Computed values

With r²SCAN, we obtain for tetragonal lithium barium magnesium antimonide Li3Ba2MgSb4 (space group P-4m2, tetragonal) a net magnetization of 0.00 μB/atom. With r²SCAN, we obtain for orthorhombic bismuth titanium niobium oxide BiTiNbO6 (space group Pna2_1, orthorhombic) a net magnetization of 0.00 μB/atom.